ordered Sc$_{0.25}$In$_{0.25}$Al$_{0.5}$N in P$\bar{4}$m2 was studied in mTASK, where its average electron effective mass equals 0.31 m₀.
Cs$_3$AuCl$_2$ in I4/mmm was studied in N12, where its average electron effective mass equals 0.47 m₀.
Within GFN1-xTB (tight binding), BeCu$_2$Cl$_4$ in I$\bar{4}$2m is found to have an average electron effective mass of 0.39 m₀.
Li$_2$SnI$_6$ in R$\bar{3}$ was studied in DFT-LDA, where its average electron effective mass equals 0.90 m₀.
Within TASK, Sr$_3$SbBr$_3$ in Pm$\bar{3}$m is found to have an average electron effective mass of 0.44 m₀.
Within r²SCAN+D3(BJ), CaCd$_2$Al$_2$Se$_6$ in P1 is found to have an average electron effective mass of 0.25 m₀.
Within HSE06 hybrid DFT, Fr$_6$H$_2$Br$_3$Cl in Cm is found to have an average electron effective mass of 0.43 m₀.
Within HLE16, Fr₂AgInCl₆ in Fm3̄m, #225 is found to have an average electron effective mass of 0.40 m₀.
Na$_3$Au$_3$H$_4$F$_2$ in Cm was studied in r2SCAN meta-GGA, where its average electron effective mass equals 0.41 m₀.
NaLaGeO$_4$ in P4/nmm was studied in DFT (PBEsol), where its average electron effective mass equals 0.34 m₀.
Within r²SCAN+D3(BJ)-ATM, CaYAgS3 in C2/m is found to have an average electron effective mass of 0.43 m₀.
Na2H6GeO6 in R-3 was studied in DFT (PBEsol), where its average electron effective mass equals 0.39 m₀.
Within r²SCAN+SOC, Rb$_3$K$_2$AgBiSb in R3m is found to have an average electron effective mass of 0.16 m₀.
K$_2$LuAlO$_4$ in P2/m was studied in r2SCAN meta-GGA, where its average electron effective mass equals 0.42 m₀.
Within r2SCAN meta-GGA, Li$_2$HgBr$_2$I$_2$ in P1 is found to have an average electron effective mass of 0.51 m₀.
Be2Cd2SeTe3 in Fmm2 was studied in optPBE-vdW, where its average electron effective mass equals 0.13 m₀.
Rb4BeAs2 in R-3m was studied in r2SCAN meta-GGA, where its average electron effective mass equals 0.29 m₀.
calcium selenogallate in I422 was studied in DFT (PBEsol), where its average electron effective mass equals 0.30 m₀.
Within r2SCAN meta-GGA, Ca$_2$AsP$_3$N$_8$ in P1 is found to have an average electron effective mass of 0.95 m₀.
Within r2SCAN meta-GGA, Ca$_2$AsH in P$\bar{3}$m1 is found to have an average electron effective mass of 0.71 m₀.
Within mBJ, scandium sesquitelluride in R$\bar{3}$c (remark: doubtful) is found to have an average electron effective mass of 0.93 m₀.
Within r²SCAN+rVV10, ordered Sn$_{0.25}$Ge$_{0.75}$Se$_{0.75}$Te$_{0.25}$ in Pm is found to have an average electron effective mass of 0.51 m₀.
ordered Ga$_{0.5}$Al$_{0.5}$As$_{0.5}$P$_{0.25}$Sb$_{0.25}$ in P2 was studied in DFT-LDA, where its average electron effective mass equals 0.10 m₀.
CaNbNO$_2$ in I4cm was studied in r2SCAN meta-GGA (remark: doubtful), where its average electron effective mass equals 0.63 m₀.
Within DFT (PBEsol), NaAgGa2S4 in I-42m is found to have an average electron effective mass of 0.20 m₀.
SrSnN$_2$O$_8$ in C2/m was studied in WC, where its average electron effective mass equals 0.66 m₀.
Within r²SCAN+D3(BJ), ordered Hf$_{0.8}$Zr$_{0.2}$S$_{1.2}$Se$_{0.8}$ in P3m1 is found to have an average electron effective mass of 0.66 m₀.
Within r2SCAN meta-GGA, AgZn$_2$AlS$_4$ in I$\bar{4}$2m is found to have an average electron effective mass of 0.22 m₀.
Within r2SCAN meta-GGA, Cd$_2$HgSe$_2$Te in Cm is found to have an average electron effective mass of 0.05 m₀.
Within r2SCAN meta-GGA, CdAlAsS in R3m is found to have an average electron effective mass of 0.16 m₀.
NaLa$_2$RuO$_6$ in C2/m was studied in r2SCAN meta-GGA (remark: not the ground state; doubtful), where its average electron effective mass equals 1.54 m₀.
Within DFT (PBEsol), Pb$_3$CdS$_4$ in R$\bar{3}$m (remark: doubtful) is found to have an average electron effective mass of 0.24 m₀.